Computed values

Within DFT (r2SCAN), a neutral Ni vacancy (site 1 of 5) in CrNi14Cu [P4/mmm] (32-atom cell) is found to have a density of electronic states g(E) within roughly 0.4 eV on either side of the Fermi level of 1.163 states/eV per atom, a spin polarisation of the electronic states near the Fermi level of -46.83 %, a net magnetic moment of the simulation cell (spin only) of 22.35 μ_B and a largest on-site spin moment of 2.556 μ_B.